{"formula": "rutile TiO₂ supercell (8 formula units) containing 1 oxygen vacancy and 2 Sc substituting for Ti", "case": "most stable structure found, monoclinic Cm, (110) film epitaxially constrained to SnO₂, axes referred to ideal rutile with a ≤ b", "xc": "r²SCAN+rVV10", "remark": "not checked against measurements; for one orientation of the dopants; the film keeps a shear from its dopants' order", "a [angstrom]": 4.604, "lattice parameter b [angstrom]": 4.653, "lattice constant c [angstrom]": 3.203}